formula & case & method & remark & result \\
\hline
Al$_{2}$O$_{3}$/GaN(0001) interface with a nearby oxygen vacancy & 1.1 Å into the amorphous Al2O3 from interface 1, the Ga face, (0001), of GaN against Al2O3 & HSE06 & one site in one model; a metastable level; includes a wider rearrangement of the stack; a lower structure may be missing; this method missed its lab check & thermodynamic charge-state transition energy (+2/+1) from the valence band top of GaN 2.55 eV \\
near-interface H_i at the GaN(1$\bar{1}$00)/SiO$_{2}$ interface & 2.9 Å into the amorphous SiO2 from interface 2, bonded to 1 O at charge +1, bonded to 2 Ga at charge -1 & HSE06 & one site in one model; one charge is only metastable; its depth differs with its charge; this method missed its lab check & thermodynamic charge-state transition energy (+1/0) from the valence band top of GaN 4.93 eV; trap level (+1/0) below E$_{C}$ of GaN -1.72 eV; E$_{t}$ − E$_{v}$ (+1/0), a-SiO$_{2}$ 6.11 eV; (+1/0) charge transition level below the CBM of amorphous SiO$_{2}$ 1.36 eV; thermodynamic charge-state transition energy (+1/-1) from the valence band top of GaN 3.66 eV; trap level (+1/-1) below E$_{C}$ of GaN -0.45 eV \\
F on N's site with added H near the interface of Si3N4 on the polar faces of GaN & 1.2 Å into the GaN from interface 1, the Ga face, (0001), of GaN against Si3N4 & HSE06 & one site in one model; a metastable level; its depth differs with its charge; this method missed its lab check & thermodynamic charge-state transition energy (+3/+2) from the valence band top of GaN 2.35 eV; thermodynamic charge-state transition energy (+2/+1) from the valence band top of GaN 1.86 eV \\
H_i near the interface of Al$_{0.5}$Ga$_{0.5}$N grown pseudomorphically on GaN(0001) & 6.3 Å into the Al0.5Ga0.5N from interface 1, the Ga face, (0001), of GaN against Al0.5Ga0.5N, bonded to 1 Ga + 1 N at charge +1, bonded to 1 Al + 2 Ga at charge -1 & HSE06 & one site in one model; one charge is only metastable; the H stays a proton, with its electrons on the stack's own atoms; its depth differs with its charge; this method missed its lab check & thermodynamic charge-state transition energy (+1/0) from the valence band top of GaN 3.78 eV; trap level (+1/0) below E$_{C}$ of GaN -0.56 eV; thermodynamic charge-state transition energy (+1/0) from the valence band top of Al$_{0.5}$Ga$_{0.5}$N 4.00 eV; trap level (+1/0) below E$_{C}$ of Al$_{0.5}$Ga$_{0.5}$N 0.15 eV \\